* the reactant complex of the gas-phase protolysis BBr2OH + H2O → BBr(OH)2 + HBr, singlet: ωB97X-D3(BJ) entropy minus the summed entropies of the isolated reactants, all at 1 bar and 298 K -119.5 J/(mol K), sum of Hirshfeld charges on the atoms of the first reactant -0.11 e